DFT results

[r²SCAN] Ba3Sb2O7 (space group I4/mmm): shortest Sb–O bond length = 2.09 Å, shortest Ba–O bond length = 2.62 Å
[r²SCAN+rVV10] Ba4IrSI2 (space group P2/m): shortest Ba–Ir bond length = 2.94 Å, shortest Ba–S bond length = 3.13 Å, shortest Ba–I bond length = 3.57 Å
[r²SCAN] MnFeB3 (space group Cmcm): minimum B–B interatomic distance = 1.73 Å, shortest Fe–B bond length = 2.11 Å, shortest Mn–B bond length = 2.26 Å
[r²SCAN] BaPt2Sb2 (space group P21/m): shortest Pt–Sb bond length = 2.70 Å, shortest Ba–Pt bond length = 3.29 Å
[r²SCAN+rVV10] trizinc dicitrate dihydrate (space group P-1): shortest H–O bond length = 0.97 Å, shortest H–C bond length = 1.09 Å, shortest C–O bond length = 1.25 Å, shortest Zn–O bond length = 1.94 Å
[r²SCAN] FeZn (space group P4/mmm): minimum Fe–Fe interatomic distance = 2.54 Å, minimum Zn–Zn interatomic distance = 2.54 Å
[r²SCAN] SrMgAg4Al2 (space group R-3m): shortest Mg–Ag bond length = 2.63 Å, shortest Ag–Al bond length = 2.69 Å, shortest Sr–Ag bond length = 3.30 Å
[r²SCAN] Dy2GeTaN5 (space group Cmc21): shortest Ge–N bond length = 1.85 Å, shortest Ta–N bond length = 1.98 Å, shortest Dy–N bond length = 2.37 Å
[r²SCAN] MoGa4 (space group Im-3m): shortest Mo–Ga bond length = 2.53 Å
[r²SCAN] La2(HPO3)3 (space group Pnma): shortest H–P bond length = 1.39 Å, shortest P–O bond length = 1.51 Å, shortest La–O bond length = 2.43 Å
[r²SCAN] LaAgAsF (space group P4/nmm): shortest La–F bond length = 2.60 Å, shortest Ag–As bond length = 2.75 Å
[r²SCAN] TiFeCoZn (space group P-4m2): shortest Fe–Zn bond length = 2.52 Å, shortest Ti–Fe bond length = 2.52 Å, shortest Co–Zn bond length = 2.53 Å, shortest Ti–Co bond length = 2.53 Å
[r²SCAN+U] TlPuO2(CO3) (space group P63/mmc): shortest C–O bond length = 1.28 Å, shortest Pu–O bond length = 1.80 Å, shortest Tl–O bond length = 3.07 Å
[r²SCAN] RhIr2InB (space group P4/mmm): shortest Ir–B bond length = 2.06 Å, shortest Rh–B bond length = 2.07 Å, shortest Rh–In bond length = 2.92 Å
[r²SCAN] Mg3ZnAl3Ge2 (space group P-62m): shortest Al–Ge bond length = 2.59 Å, shortest Zn–Al bond length = 2.63 Å, shortest Mg–Zn bond length = 2.75 Å
[r²SCAN] RbCoNbS3 (space group P21/m): shortest Co–S bond length = 2.24 Å, shortest Nb–S bond length = 2.42 Å, shortest Rb–S bond length = 3.25 Å